Computed values

ZrCrP in Pnma by HSE06 -> mean atomic volume 15.6 Å3/atom
MgY2Te4 in R-3m by PET-MAD-S 1.6+D3(BJ) (machine-learned potential) -> mean atomic volume 32.0 Å3/atom